Simulation summary

## Ta₄Fe₄Si₇ [I4/mmm, no. 139]
r2SCAN meta-GGA results
elastic shear modulus: 132 GPa
Young modulus: 326 GPa